tetragonal GaCd₂AgO₄ (space group I4̄2m) was studied in SevenNet-l3i5 (machine-learned potential), where its volume per atom equals 16 Å^3/atom. I incorporated on the Te sublattice (site 1 of 6) in monoclinic Sn₃Ge₅Se₂Te₆ (space group Cm) (1 in 18) was studied in PET-OMat-S (machine-learned potential), where its ΔE_sub equals 0.1 eV. Within HSE06+D3(BJ), BiSb3S2Se2Te2 (space group Cm) is found to have a computed E_gap of 0.2 eV. Within mTASK, cubic PdMoHf₂ (space group Fm3̄m) is found to have an electronic density of states near the Fermi level (within about 0.2 eV) of 0.335 states/eV per atom and an avg. Fermi velocity vF of 4.859 10⁵ m/s. Within r2SCAN, beta-Ge3N4 (space group P63/m) is found to have a volume per atom of 12 Å^3/atom. Zr2WVC4 (space group R3m) was studied in N12 (remark: doubtful: it includes the strain energy of another functional's geometry), where its enthalpy of formation equals -0.5 eV atom⁻¹. Within PBEsol, ScZn2 (space group P6/mmm) is found to have an electronic density of states near the Fermi level (within about 0.4 eV) of 0.685 states/eV per atom. Br incorporated on the Se sublattice in rock salt CdSe (1 in 16) was studied in optB88-vdW (remark: doubtful: it includes the strain energy of another functional's geometry), where its ΔE_sub equals -1.2 eV. Within r2SCAN, orthorhombic Cd₂Zn₂Fr₄Sb₃As (space group Imm2) is found to have a volume per atom of 39 Å^3/atom. Within HSE06, the rhombohedral AuMn₂N (112̄0) surface (space group R3̄m) (8.6 Å film) is found to have an electronic density of states near the Fermi level (within about 0.2 eV) of 0.327 states/eV per atom, a spin polarization around the Fermi energy of -14.59 % and a largest local magnetic moment (spin contribution) of 3.569 μB. The (11-20) surface of Ga4AlP3As2 (space group R3m) (5.9 Å film) was studied in HSE06, where its E_vac − E_VBM equals 5.8 eV. Within N12, the tetragonal CdAg₂GeS₄ (100) surface (space group I4̄2m) (13.9 Å film) is found to have an E_vac − E_CBM of 5.1 eV. Within PBEsol, tetragonal Ga₄CuRh₃La₂ (space group P4̄m2) is found to have an electronic density of states near the Fermi level (within about 0.4 eV) of 0.715 states/eV per atom, a Hill-averaged shear modulus GH of 12.36 GPa, a Hill-averaged Young's modulus of 35.85 GPa, an elastic constant C11 of 142.5 GPa, an elastic constant C12 of 95.00 GPa and an elastic constant C13 of 113.6 GPa. Within HSE06, Ca3AgIn2 (space group P4/mmm) (remark: doubtful) is found to have an electronic density of states near the Fermi level (within about 0.2 eV) of 0.412 states/eV per atom. Within PET-OMat-S+D3(BJ) (machine-learned potential), orthorhombic BiSnCs (space group Cmc2₁) is found to have a volume per atom of 43 Å^3/atom. Pb substituting for In in Ti2NbIn (space group Fm-3m) (1 in 8) was studied in PBEsol, where its ΔE_sub equals 0.3 eV. Within PET-OMat-S (machine-learned potential), a neutral Mo vacancy (next to 4 S and 2 Te) in monoclinic Mo₂S₃Te (space group C2/m) (24-atom cell, from the pure elements) (remark: doubtful: it includes the strain energy of another functional's geometry) is found to have an E_f of 4.7 eV. Within r2SCAN, TaW (space group P-1) is found to have an electronic density of states near the Fermi level (within about 0.4 eV) of 0.696 states/eV per atom. Within r2SCAN, Sb incorporated on the P sublattice (2-fold site) in orthorhombic AlSiP₃ (space group Pnma) (1 in 24) is found to have a computed maximum bandgap in the neighbourhood of the Fermi energy of 0.360 eV and a computed highest occupied to lowest unoccupied eigenvalue gap of 0.360 eV. Within vdW-DF3-opt1, a (110) slab of GaN (about 8 Å thick) is found to have an electron work function of 4.9 eV. Within SG4, La4Ni3Pb4 (space group R3) is found to have an electronic density of states near the Fermi level (within about 0.4 eV) of 0.781 states/eV per atom. A free-standing 2D crystal of trigonal Al₂Mg₂Se₅ (space group P3̄m1) (2 layers) was studied in HSE06+D3, where its E_vac − E_CBM equals 3.2 eV. Within SevenNet-l3i5 (machine-learned potential), Pd5AuAs (space group P4/mmm) is found to have a volume per atom of 17 Å^3/atom. Se incorporated on the Ga sublattice in spinel Ga₂ZnO₄ (1 in 8) was studied in HSE06, where its ΔE_sub equals 7.0 eV.